Computed values

Within PET-MAD-S 1.6+D3(BJ) (machine-learned potential), Al₄PAs₂Sb [Pm, monoclinic] is found to have an average volume per atom of 23.4 Å³/atom. MgLi₂Sn [Fm-3m, cubic] was studied in LAK (remark: doubtful: it includes the strain energy of another functional's geometry), where its heat of formation equals -0.28 eV/atom. CsSnF3 [Pm-3m] was studied in PBE, where its min. optical phonon freq. at Γ (imag. as negative) equals -184.9 1/cm. Rh2O3 [R-3c] (+3% biaxial strain in the (0001) plane, other dimensions held) was studied in HSE06, where its computed VBM–CBM gap equals 2.25 eV. In the lab, unstrained Rh2O3 (Rh2O3-I, corundum, R-3c) shows an optical gap of 1.22 eV (indirect, weak transition near 830 nm, reflectance). A sheet of Bi2Sb2SeTe5 was studied in HSE06+D3(BJ), where its computed VBM–CBM gap equals 1.04 eV. Within PBE, TiWN₂ [R-3m, rhombohedral] (at 3 GPa) is found to have a cell parameter a of 2.998 Å, a unit-cell edge length c of 15.14 Å, a density of 10.98 g/cm3, an average nearest-neighbor distance ⟨dNN⟩ of 2.125 Å, a minimum first-shell distance around N of 2.108 Å and a d_max from N to its first coordination shell of 2.177 Å. Within PBEsol, Ca₃Zr₃Sn₂C₂ [P-4m2, tetragonal] ((100) biaxial strain, ε∥ = +1%, ε⊥ = 0) is found to have a DOS near EF (about ±0.2 eV) of 0.519 states/eV per atom, an E_strain of 2.720 meV per atom and a mean in-plane normal stress in the tension-positive convention of 2.158 GPa. In₄P₂AsSb [R3m, rhombohedral] was studied in r2SCAN, where its min. optical phonon freq. at Γ (imag. as negative) equals 32.55 1/cm. Within PET-OMat-S+D3(BJ) (machine-learned potential), Cs₂AgAuI₃Cl₃ [Amm2, orthorhombic] (Amm2 ordered phase, 67% dissimilar pairs) is found to have an average volume per atom of 35.6 Å³/atom. PbTaAsO₆ [P312, trigonal] was studied in MACE-MPA-0 (machine-learned potential), where its heat of formation equals -2.04 eV/atom. Within PBEsol, Zn₂SeTe [Pm, monoclinic] (biaxially strained by -2.25% in the (001) plane) is found to have an average volume per atom of 24.2 Å³/atom. Mn3O4 [Fdd2] (-1.6% uniaxial strain along [001]) was studied in PBEsol (remark: doubtful), where its hole conductivity effective mass (directional harmonic mean) equals 2.622 m_0.